Calculated properties

formula; symmetry; system; functional; result; measured
spinel MnFe₂O₄; Fd-3m; start: r²SCAN+U; spin-polarised G0W0 from r²SCAN+U (with PBEsol+U's spin-orbit coupling added); "G0W0 band gap with spin-orbit coupling (r2SCAN+U starting point) 1.81 eV; conduction-band-edge exchange splitting ΔE_ex (G₀W₀/r²SCAN+U, with SOC) 2.10 eV; lowest unoccupied d level relative to the conduction band minimum from G₀W₀ on top of r²SCAN+U including spin-orbit coupling 0.00 eV"; -
monoclinic Ag₂CdSiTeSe₃; Cm; -; r²SCAN+rVV10; net spin moment 0.00 Bohr magnetons per atom; -
SnNb2O6; C2/c; -; r²SCAN; incompressibility 112 GPa; -
RbCo3O6; C2/m; -; HSE; "HSE06 birefringence at 193 nm 0.176; 193 nm refractive index calculated with the HSE06 hybrid functional 1.63"; -
joséite-A (Bi₄TeS₂); -; -; r²SCAN+rVV10; formation energy -0.22 eV per atom; -
BeZnSi2P4; I-4; temperature: 600, bands: hse06, doping: 19; Boltzmann transport at a constant relaxation time (r²SCAN's bands fitted to HSE06's, with spin-orbit coupling); "thermopower at n = 10¹⁹ cm⁻³ and T = 600 K within the constant scattering time approximation -394 uV/K; conductivity mass of electrons (n = 10¹⁹ cm⁻³, T = 600 K) 0.39 mₑ; Fermi surface complexity factor at an electron concentration of 10¹⁹ cm⁻³ and 600 K 4.5; n-type PF_max (600 K, τ = 10 fs) 33.2 μW/(cm K²); best-axis power factor S²σ at optimal electron doping at 600 K for a relaxation time of 10 fs 34.6 μW/(cm K²); n-type PF_best/PF_worst at 600 K and the optimal doping for the best axis 1.1"; -
CuHg2GaS4; I-4; temperature: 300; Boltzmann equation in PET-MAD, on a structure that the potential relaxed and DFT didn't; "relative weight of the Wigner coherence term in κ_lat at room temperature (BTE with an ML interatomic potential) 16.18 %; four-phonon scattering fraction for heat-carrying phonons at room temperature (BTE, MLIP) 28.6 %; Λ_50 at room temperature (phonon BTE, MLIP) 20.1 nm; lattice contribution to the a-axis thermal conductivity at room temperature (MLFF + BTE) 0.73 W/m·K; lattice thermal conductivity κ_b at room temperature from BTE calculations with an ML potential 0.73 W/m·K; κ_L along c at room temperature (MLIP-BTE) 0.66 W/m·K"; -
cubic PtSnS; P2₁3; -; r²SCAN; "density 9.80 g cm⁻³; decomposition energy ΔE_d (compound minus competing phases) -97 meV atom⁻¹; E_coh per atom 4.59 eV per atom"; PtSnS (orthorhombic): density = 10.06 g/cm³ (X-ray density)
tetragonal Pt₂Si; -; -; r²SCAN; net spin moment 0.00 Bohr magnetons per atom; -
Ta4C3; C2/m; (201) surface; r²SCAN; surface energy γ 2.40 J/m²; -
AgCd2GaS4; Pmn21; (120) surface; r²SCAN+rVV10; surface energy γ 0.52 J/m²; -
rock-salt KBr; Fm-3m; -; r²SCAN+rVV10; formation energy -1.98 eV per atom; formation enthalpy = -93.7 kcal/mol, or -2.03 eV/atom (NaCl type, 298 K)
monoclinic SiSb; C2/m; -; r²SCAN+D4; V/N 28.3 Å^3/atom; -
Mg5Ga6; Cmmm; -; r²SCAN; formation energy -0.14 eV per atom; -
LiEr6S8; Fm-3m; -; r²SCAN+rVV10; V/N 21.0 Å^3/atom; -
Sr3Pd2P3; P-62m; (0001) surface; r²SCAN; surface energy γ 0.97 J/m²; -